{"compound": "orthorhombic digallium pentatelluride (Ga2Te5)", "space_group": "Cmc2_1, orthorhombic", "method": "rVV10", "volume [Å³ per atom]": 33}
{"compound": "Co3NiCu8", "space_group": "P-3m1", "method": "DFT (PBEsol)", "Poisson's ratio ν_H in the Hill approximation": 0.321, "longitudinal wave speed c_L in a polycrystal [km/s]": 5.569, "polycrystalline transverse sound velocity [km/s]": 2.857, "Debye characteristic temperature from elastic data [K]": 428.7}
{"compound": "Si2GeO6", "space_group": "Cc", "method": "MACE-MPA-0 (machine-learned potential)", "E_f [eV per atom]": -2.6}
{"compound": "tetragonal Sr2HfS4", "space_group": "I4/mmm, tetragonal", "method": "AM05", "lowest zone-center optical phonon frequency (negative if imaginary) [cm⁻¹]": -66.24}
{"compound": "In3GaAlP5", "space_group": "Cm", "method": "PET-OMat-S (machine-learned potential)", "lowest zone-center optical phonon frequency (negative if imaginary) [cm⁻¹]": 61.55}
{"compound": "cubic Rb2CdF6", "space_group": "Fm-3m, cubic", "method": "PET-MAD-S 1.6 (machine-learned potential)", "lowest zone-center optical phonon frequency (negative if imaginary) [cm⁻¹]": 77.67}
{"compound": "LaYC4", "space_group": "Cmmm", "method": "PET-OMat-S (machine-learned potential)", "arithmetic mean of the Voigt and Reuss shear moduli [GPa]": 26.63, "modulus of elasticity (Hill average) [GPa]": 73.41, "Poisson's ratio ν_H in the Hill approximation": 0.378, "longitudinal wave speed c_L in a polycrystal [km/s]": 5.273, "polycrystalline transverse sound velocity [km/s]": 2.332, "Debye characteristic temperature from elastic data [K]": 313.7}
{"compound": "BaZnGa", "space_group": "P63/mmc", "method": "vdW-DF3-opt1", "electronic density of states near the Fermi level (within about 0.2 eV) [states/eV per atom]": 0.868}